VSn2, (0001)-oriented film, ~7 Å thick, outermost Sn replaced by Pb / hybrid DFT (HSE06) / E_vac − EF 3.90 eV
Pt4Pd5In4 [P-1, No. 2] / DFT (r2SCAN) / lattice parameter a 4.116 Å / lattice parameter b 7.492 Å / lattice constant c 7.492 Å
Ta4AlGe [I422, No. 97], (100) facet, d_slab = 9.4 Å / DFT (r2SCAN) / calculated Eg 0.00 eV
V3C [Pnma, No. 62], (010) facet, d_slab = 13.1 Å / hybrid DFT (HSE06) (remark: doubtful: it includes the strain energy of another functional's geometry) / surface energy σ 3.13 J/m^2
wurtz-stannite Ag2CdSiS4, Cl on the S site (site 1 of 3), 1 out of 16 / PET-OMat-S (machine-learned potential) / ΔE_sub -0.03 eV
La2Mn2O3Se2 [I4/mmm, No. 139], (100) facet, d_slab = 6.0 Å / hybrid DFT (HSE06) (remark: not the ground state) / electronic density of states near the Fermi level (within about 0.2 eV) 0.068 states/eV per atom / spin polarisation of the electronic states near the Fermi level 80.11 % / largest on-site spin moment 4.203 μB
Hf6ZrTi2 [P6/mmm, No. 191], (11-20) facet, d_slab = 9.7 Å / HSEsol (remark: doubtful: it includes the strain energy of another functional's geometry) / surface energy σ 2.13 J/m^2
Sr4SbAsBr2 [I-4m2, No. 119] / DFT (r2SCAN) / hole effective mass mh* harmonically averaged over directions 0.567 m₀ / GH 18.44 GPa / Young's modulus (Voigt–Reuss–Hill average) 45.40 GPa / Sr2SbBr–Sr2AsBr mixing energy (I41/amd endmembers as reference) 7.503 meV/atom / Hill-averaged Poisson ratio 0.231 / vL (polycrystal) 3.537 km/s
Sc2Ag2Al [Cmmm, No. 65] / DFT (LDA) / electronic density of states near the Fermi level (within about 0.2 eV) 0.889 states/eV per atom
nickeline (nickel monoarsenide) [P63/mmc, No. 194], neutral vacancy on the As sublattice, Ni-rich case, periodic cell with 32 atoms / DFT (LDA) (remark: doubtful: it includes the strain energy of another functional's geometry) / formation enthalpy 1.31 eV
ordered Ga0.25Al0.75P0.5Sb0.5 [Amm2, No. 38], Pb on the Ga site, 1 out of 4 / PET-OMat-S (machine-learned potential) / ΔE_sub 1.21 eV
Nb3In [P4/mmm], Hg substituting for In, 1 in 8 / r2SCAN+SOC / ΔE_sub 0.33 eV
Y4N3 [I4/mmm, No. 139] / hybrid DFT (HSE06) / electronic density of states near the Fermi level (within about 0.2 eV) 0.251 states/eV per atom
ordered Rb0.5Li0.5HBr2 [I222, No. 23] / DFT (r2SCAN) / calculated Eg 5.06 eV
YPdZn [P-62m, No. 189], (10-10) facet, d_slab = 12.5 Å / hybrid DFT (HSE06) / calculated Eg 0.00 eV
ordered Sc0.4Ga0.2Al0.4N [R3m, No. 160], neutral vacancy on the Al sublattice (site 1 of 2), 40-atom supercell / DFT-PBEsol (remark: doubtful) / total magnetization of the cell 0.413 μB / largest on-site spin moment 0.137 μB
Hf2MnIn [P4/mmm, No. 123] / DFT (LDA) / calculated Eg 0.00 eV
Sr3ScRhO6 [R-3c, No. 167] / DFT (r2SCAN) / lattice parameter a 9.681 Å / lattice constant c 11.04 Å
FePt4Pd4 [I4/mmm, No. 139], neutral vacancy on the Pd sublattice, 27-atom supercell, elemental reference states / DFT-PBEsol / formation enthalpy 1.65 eV
ordered Ge0.5625Si0.4375 [R3m, No. 160], neutral vacancy on the Ge sublattice (site 1 of 9), 48-atom supercell / r2SCAN+rVV10 / calculated E_gap (HOMO-LUMO) 0.000 eV
Cd2ZnTe3 [Cc, No. 9] / hybrid DFT (HSE06) / calculated Eg^dir 1.672 eV
Fe3Ga2 [R-3m, No. 166], (10-11) facet, d_slab = 6.7 Å / PBEsol+SOC / E_vac − EF 4.34 eV
NbFeIrAl [F-43m], (110) surface, 8.6 Å film / DFT (r2SCAN) / average nearest-neighbor distance 2.585 Å / film thickness t from the outermost nuclear positions 6.603 Å / shortest interatomic distance 2.545 Å
ordered Si0.75Ge0.25O2 [P-4, No. 81] / HSE06+BSE / median energy of optical transitions 11.02 eV